Simulation summary

the gas-phase dissociative electron attachment e⁻ + TaMe3 → TaMe2⁻ + CH3; PBE0-D3(BJ)//ωB97X-D3(BJ) (remark: not checked against measurements; a ground state's spin is unsure); 0 K thermochemical threshold energy: 2.67 eV
SiF2(OH) + F⁺ + 2e⁻ channel in the electron ionization of gas-phase SiF3(OH); B2GP-PLYP-D3(BJ)//ωB97X-D3(BJ) (remark: not checked against measurements); 0 K thermochemical threshold energy: 24.34 eV
gas-phase ion-pair formation e⁻ + Se(OMe)2 → Se(OMe)⁻ + OCH3⁺ (rearranged) + e⁻; B2GP-PLYP-D3(BJ)//ωB97X-D3(BJ) (remark: not checked against measurements); 0 K thermochemical threshold energy: 7.80 eV
gas-phase dissociative electron attachment e⁻ + Si(nPr)(OMe) → Si(nPr)⁻ + OCH3; ωB97M-V//ωB97X-D3(BJ) (remark: not checked against measurements); 0 K thermochemical threshold energy: 3.95 eV
electron-impact ion-pair formation from gas-phase CrF3 giving CrF2⁺ and F⁻; CCSD(T)//ωB97X-D3(BJ) (remark: not checked against measurements); 0 K thermochemical threshold energy: 11.17 eV
gas-phase dissociative electron attachment e⁻ + GeMeF → GeMe + F⁻; CCSD(T)//ωB97X-D3(BJ) (remark: not checked against measurements); 0 K thermochemical threshold energy: 2.12 eV
ionizing electron–SnCl2(C2H4) collision producing SnCl2 + C2H4⁺ + 2e in the gas phase; r2SCAN-D4//ωB97X-D3(BJ) (remark: not checked against measurements); 0 K thermochemical threshold energy: 10.53 eV
gas-phase dissociative ionization e⁻ + In(OMe) → In⁺ + OCH3 + 2 e⁻; CCSD(T)//ωB97X-D3(BJ) (remark: not checked against measurements); 0 K thermochemical threshold energy: 9.22 eV